First-principles data

Task: estimate the optPBE-vdW result for ordered AlP<sub>0.5</sub>As<sub>0.25</sub>Sb<sub>0.25</sub> (P3m1).
Answer: Hill shear modulus 38.28 GPa, aggregate Young's modulus Y (VRH) 96.32 GPa, C<sub>11</sub> 122.4 GPa, C<sub>12</sub> 42.60 GPa and C<sub>13</sub> 30.66 GPa

Q: What does PET-OMat-S (machine-learned potential) give for the Ta-Mo compound Ta<sub>4</sub>Mo (I4/m)?
A: The Hill shear modulus is 52.61 GPa, the aggregate Young's modulus Y (VRH) is 144.9 GPa, the C<sub>11</sub> is 265.7 GPa, the C<sub>12</sub> is 167.5 GPa, the C<sub>13</sub> is 154.8 GPa and the C<sub>33</sub> is 285.1 GPa.

Task: estimate the PBEsol result for Na<sub>2</sub>ZrSeO<sub>6</sub> (R-3) (on the lattice of Na2ZrTeO6) (remark: doubtful).
Answer: Hill shear modulus 81.15 GPa, aggregate Young's modulus Y (VRH) 192.7 GPa, C<sub>44</sub> 84.67 GPa, Voigt-Reuss-Hill Poisson ratio ν<sub>VRH</sub> 0.187, polycrystalline longitudinal sound velocity 7.008 km s⁻¹ and v<sub>t</sub> (polycrystal) 4.348 km s⁻¹

Q: What does PET-MAD-S 1.6 (machine-learned potential) give for SnGeSb (P-3m1)?
A: The Hill shear modulus is 6.20 GPa, the aggregate Young's modulus Y (VRH) is 16.81 GPa, the C<sub>11</sub> is 52.72 GPa, the C<sub>12</sub> is 14.52 GPa, the C<sub>13</sub> is 6.12 GPa and the C<sub>33</sub> is 26.61 GPa.

Task: estimate the SevenNet-0 (machine-learned potential) result for GaAl<sub>4</sub>B<sub>3</sub>As<sub>8</sub> (Cm).
Answer: Hill shear modulus 31.32 GPa, aggregate Young's modulus Y (VRH) 82.62 GPa, Voigt-Reuss-Hill Poisson ratio ν<sub>VRH</sub> 0.319, Vickers hardness (empirical model) 4.730 GPa, polycrystalline longitudinal sound velocity 5.258 km s⁻¹ and v<sub>t</sub> (polycrystal) 2.712 km s⁻¹

Q: What does PET-OMAD-S+D3(BJ) (machine-learned potential) give for Mg2LaZnAs3 (P63/mmc)?
A: The Hill shear modulus is 24.28 GPa, the aggregate Young's modulus Y (VRH) is 64.24 GPa, the C<sub>11</sub> is 95.88 GPa, the C<sub>12</sub> is 45.18 GPa, the C<sub>13</sub> is 38.18 GPa and the C<sub>33</sub> is 108.7 GPa.

Task: estimate the r2SCAN result for InTlF6 (R-3).
Answer: Hill shear modulus 17.56 GPa, aggregate Young's modulus Y (VRH) 43.17 GPa, C<sub>11</sub> 40.30 GPa, C<sub>12</sub> 6.29 GPa and C<sub>13</sub> 28.18 GPa

Task: estimate the PET-OMat-S (machine-learned potential) result for LuNiC2 (P4/nmm).
Answer: Hill shear modulus 83.72 GPa, aggregate Young's modulus Y (VRH) 216.5 GPa, C<sub>11</sub> 259.2 GPa, C<sub>12</sub> 120.1 GPa, C<sub>13</sub> 115.5 GPa and C<sub>33</sub> 362.4 GPa